Simulation summary

Crystal & Space group & Case & Functional & Average volume per atom [A^3/atom] \\
\hline
PbHgK2O4 & P2/m & - & LDA & 15 \\
SnPtPd2 & P4/mmm & - & MS-B86bl & 16 \\
LaSeO3F & P-1 & - & PBEsol & 19 \\
Pt2S3Te & P3m1 & +3% biaxial strain in the (0001) plane & rVV10 & 21 \\